First-principles data

hydroxylated bixbyite In2O3(111) surface with 3.4 bridging OH groups per nm², surface In atom (bonded to 5 O; 1.5 Å below the adsorbate-free surface's top heavy atom) beside the adsorbed product of the step O-GaEt2* + H2O → O-GaEt(OH)* + C2H6 (earlier: GaEt3 binds at O-H and loses Et as C2H6), coverage = 0.56/nm2 by r2SCAN ΔSCF on r2SCAN+rVV10 geometries (remark: its lab check passed, but had no case like this; its calibration, in a metal, may not carry over; the product may have lower forms) -> In 3d5/2 BE (vs. E_vac of the adsorbate-free surface, one-point calibration to experiment) 448.76 eV